Simulation summary

* In-Ga-Zn oxide (amorphous, 10:1:1 metal atomic ratio), In atom (bonded to 6 O at 2.05 to 2.27 Å), quenched sample no. 2, free of defects: LAK on r²SCAN geometries (remark: such values missed their lab check, which had only other elements; a learned potential made the glass) ¹¹⁵In C_Q 105 MHz
* In-Ga-Zn oxide (amorphous, 2:2:1 metal atomic ratio), In atom (with a share of the trapped electrons; neighbours O at 2.16, 2.17, 2.26 and 2.27 Å; nearest metal In at 2.79 Å; 3.98 Å from the defect) at interstitial H (charge -1; as a hydroxyl; nearest metals Zn at 2.4 Å, Zn at 2.5 Å, In at 2.8 Å, In at 2.9 Å and In at 2.9 Å): HSE06 on r²SCAN geometries (remark: such values missed their lab check, which had only other elements; a learned potential made the glass; metals trap two of the electrons, and in HSE06 such forms are almost never as stable as charge +1; includes a lasting rearrangement of the glass; the sign means little, as η is near 1) ¹¹⁵In C_Q -288 MHz, asymmetry ηQ of the quadrupole coupling tensor 0.92
* In-Ga-Zn oxide (amorphous, 5:1:3 metal atomic ratio), In atom (bonded to 5 O and 1 H; to 5 O without the defect; 1.90 Å from the defect) at interstitial H (charge -1; as H on metal; nearest metals Zn at 1.7 Å, In at 1.9 Å, In at 2.9 Å, Zn at 3.1 Å and In at 3.5 Å): r2SCAN meta-GGA (remark: such values missed their lab check, which had only other elements; a learned potential made the glass; usually not the lowest form at this charge; includes a lasting rearrangement of the glass) ¹¹⁵In C_Q 210 MHz, asymmetry ηQ of the quadrupole coupling tensor 0.30
* In-Ga-Zn oxide (amorphous, 1:3:6 metal atomic ratio), In atom (bonded to 5 O; 3.98 Å from the defect) at an O vacancy (charge +2; the missing O was bonded to 4 Zn; nearest metals Zn at 2.2 Å, Zn at 2.3 Å, Zn at 2.5 Å, Zn at 2.6 Å and Zn at 2.7 Å): HSE06 on r²SCAN geometries (remark: such values missed their lab check, which had only other elements; a learned potential made the glass) ¹¹⁵In C_Q -284 MHz